DFT results

r2SCAN+rVV10//rev-vdW-DF2 predicts that TiCpCl2 adsorbed on Si-terminated C54-TiSi2(111) (remark: the same calculation in rev-vdW-DF2 missed its lab check) has an E_form using solid Ti and CH4, HCl and H2 gases as references of 1.74 eV.